Computed values

[RPBE on r2SCAN+rVV10 geometries] MFM capacitor at 0 V (ferroelectric: Pca21 Hf0.5Zr0.5O2 (111), both electrodes: Pt (111)), 6 cation planes thick, ordered alloy, fcc Pt strained to fit the film, abrupt single-domain model, polarization counted from cubic fluorite, with 1/2 O added and 1/2 H added for each outermost cation at its top interface, polarized away from the top interface (remark: not checked against measurements; an electrode reconstructed; an electrode reconstructed in the reference capacitor): ΔΦ_Bn (top interface, vs. stoichiometric interface) = 0.50 eV